GGA-PBE run on cotunnite-type lead fluoride, -0.5% biaxial strain parallel to (010) finished: m_e* = 0.83 m₀
LDA run on manganese(II) chloride in C2/m, monoclinic, [010]–[100] shear strain: +4.5% (remark: doubtful) finished: m_e* = 1.84 m₀
mBJ run on NaCrSe2 in C2/m, at 3 GPa (remark: not the ground state; doubtful) finished: m_e* = 0.93 m₀
GGA-PBEsol run on CsCdBr3 in P63/mmc, +1% uniaxial strain along [0001], other dimensions held finished: m_e* = 0.31 m₀